Simulation summary

compound, symmetry, case, theory, remark, result
dissociation of adsorbed P2 into 2 adsorbed P atoms on Mo(110), -, -, rev-vdW-DF2, this method missed its lab check; no saddle was found on the path, energy barrier of the proposed pathway from the adsorbed reactant 0.00 eV
dissociative electron capture by gaseous Ta(O)H to give TaO + H⁻, -, -, PBE0-D3(BJ)//ωB97X-D3(BJ), not checked against measurements; a ground state's spin is unsure, thermochemical onset at 0 K 2.08 eV
C54 TiSi2 (011) twin boundary with W substituting for Si, -, "0.88 solute atoms nm⁻², cell setting with a shortest and c longest", PBEsol + Landauer transport, the same calculation in r2SCAN missed its lab check on pure metals' clean boundaries; may not be converged, added area-specific resistance vs. the undoped boundary 0.253 fΩ m²; RA 1.04 fΩ m²; mean electron reflectivity 38.8 %; Landauer G/A 0.3743 ×10¹⁵ S/m²
gas-phase reaction CH3C(CH2)CH3 → CH3C(CH2)CH2 + H, -, -, a collision-limit estimate on r2SCAN-D4//PBE0-D3(BJ) with Lindemann falloff, not checked against measurements, "log10 of an upper bound on the rate constant in s⁻¹ at 300 °C, in 100 Pa of N2 -13.8"
4H-SiC, #186, "(N_i–N_C) defect complex, 4H polytype, charge 0, Cs symmetry, local vibrational mode: the 5th highest of 5, mostly of atoms other than the defect's N and N, in a phonon gap", r²SCAN, "its lab check passed, but had no case like this", harmonic wavenumber 644 cm-1
Br in place of one Ru atom 4.2 Å below the Ru(0001) surface, -, -, RPBE on rescaled rev-vdW-DF2 geometries, the same calculation in rev-vdW-DF2 missed its lab check on pure metals, "substitution energy of Br for Ru (Br referenced to gas-phase HBr minus ½ H2, Ru to solid Ru) 4.74 eV"
a-HfO2 with an OH site density of 6.7 sites/nm², -, "reaction [C6H13S]* + HfCp(NMe2)3 → NMe2* + [C6H13S]Hf(C5H5)(NMe2)2 (HfCp(NMe2)3 = (cyclopentadienyl)tris(dimethylamido)hafnium) at a full inhibitor layer of hexanethiol (bound by HexSH + OH* → C6H13S* + H2O; 4.2 per nm²), less one molecule per cell,, surface cell area 1.19 nm²", optB88-vdW//r2SCAN+rVV10, not checked against measurements; one patch of a glass that a learned potential made, "reaction energy to the adsorbed products, relative to the separated reactants -1.24 eV; reaction energy from the separated reactants to the separated products 0.07 eV"
amorphous In-Ga-Zn oxide (In:Ga:Zn = 4:2:3), -, "In atom (with a share of the trapped electrons; neighbours O at 2.05, 2.18, 2.25, 2.29 and 2.35 Å; nearest metal In at 2.99 Å; 1.94 Å from the defect) at an O vacancy (charge 0; the missing O was bonded to 3 In and 1 Zn; nearest metals In at 1.9 Å, In at 2.2 Å, Zn at 2.3 Å, In at 2.3 Å and Zn at 3.2 Å)", LAK ΔSCF on r2SCAN geometries, not checked against measurements; a learned potential made the glass; it may ionize in a larger cell, ΔEB(In 3d) with respect to the pristine-film In average -0.74 eV
NiSi, #62, Co_Ni center, r2SCAN + defect scattering theory, not checked against measurements, "isotropic average of the dilute-limit defect resistivity per at.% 2.24 μΩ cm per at.%; dρ_0,a/dc (c → 0) 2.14 μΩ cm per at.%; b-axis residual resistivity per atomic percent in the dilute limit 1.92 μΩ cm per at.%; c-axis residual resistivity per atomic percent in the dilute limit 2.65 μΩ cm per at.%"
cubic GaAs, -, "migration of the Al_Ga–v_Ga pair, path: the lowest for long-range travel, charge -3", r²SCAN, a rival form or path lies close; this method missed its lab check, "migration barrier at a hydrostatic volumetric strain of -1.5% 2.025 eV; migration barrier at a hydrostatic volumetric strain of +1.5% 2.009 eV; minimum hopping barrier among orientations at ε_biaxial = -2% in the (001) plane 1.852 eV; minimum hopping barrier among orientations at ε_biaxial = +2% in the (001) plane 1.869 eV; migration energy at -1% strain under uniaxial stress along [110], most favorable orientation 1.962 eV; migration energy at +1% strain under uniaxial stress along [110], most favorable orientation 1.986 eV"
oxidation of the Si-Si bond in the silicon cluster model SiH2(SiH3)-SiH3 by HOCl in aqueous solution, -, "oxidation in a single elementary step, 1 molar etchant, 3 more waters included explicitly", ωB97M-V/C-PCM//B3LYP-D4, this method missed its lab check, ΔG‡ at 25 °C (maximum rise in G from the reactants or any prior minimum) 124.2 kJ mol⁻¹; log10 of the pseudo-first-order Eyring rate constant per bond in s⁻¹ at 25 °C and 1 mol/L etchant -9.0
Zr3Al, Pm-3m, Zr vacancy, r²SCAN, not checked against measurements, ΔVm -0.3 Å3; Vineyard prefactor 35 THz; modulus of the transition state's imaginary vibrational frequency 2.0 THz